Computed values

The reaction O-H* + O-ZnEt* → (O)2Zn* + C2H6 (later ligand exchange; following O-H* + ZnEt2 → O-ZnEt* + C2H6; the grafted Zn is bonded to one O and two OH of the surface) on OH-terminated α-Al<sub>2</sub>O<sub>3</sub>(0001) with a bridging-OH coverage of 15.3 per nm² (1.37 nm² supercell) was studied in rev-vdW-DF2//r2SCAN+rVV10 (remark: r2SCAN+rVV10 missed its lab check on barriers), where its activation barrier equals 1.49 eV and its reverse barrier (from the adsorbed products) equals 1.23 eV.

The reaction O-H* + Hf(OtBu)4 → O-Hf(OtBu)3* + tBuOH (Hf(OtBu)4 = tetrakis(tert-butoxo)hafnium) at a full inhibitor layer of bis(dimethylamino)dimethylsilane (bound by SiMe2(NMe2)2 + H* → SiC4H12N* + C2H7N; 2.1 per nm²), less one molecule per cell, on amorphous SiO2 with 4.1 OH per nm² (1.45 nm² cell) was studied in rev-vdW-DF2//r2SCAN+rVV10 (remark: not checked against measurements; crowded by its periodic images; one patch of a glass that a learned potential made; the reference layer relaxed to a lower form; the slab has a lower form), where its activation barrier (from the adsorbed state) equals 0.68 eV.